{"formula": "AuCu3-type Bi3La", "xc": "isotropic Eliashberg theory in PBEsol, with spin-orbit coupling", "T_c obtained from the isotropic Eliashberg equations with spin–orbit coupling (SOC) [K]": 4.9}